Simulation summary

TPSSh predicts that Nb at the Al position (NbAl) in cubic AlAs (1 out of 27) has a net spin moment of the cell of 2 μB and a largest spin moment on one atom of 1.291 μB.
r²SCAN gives the monoclinic V₂SrO₆(010) surface (space group #12) (thickness t = 3.6 Å) a surface energy of 0.5 J/m2.
vdW-DF2 gives P substituting for O (site 1 of 4) in HfVO4 (space group C2/m) (1 in 24) a net spin moment of the cell of 5 μB and a largest spin moment on one atom of 0.957 μB.
HISS predicts that orthorhombic AlWO₄ (space group #65) (remark: doubtful: the average over energy may be far from the value at the Fermi level itself, and can even change the other way) has a density of states within about 0.4 eV of the Fermi level of 0.050 states/eV per atom.